First-principles data

AgNiPBr in R3m, No. 160, at 4.5 GPa by PBE → density of states within about 0.2 eV of the Fermi level 0.639 states/eV per atom, mean Fermi velocity 3.145 10⁵ m/s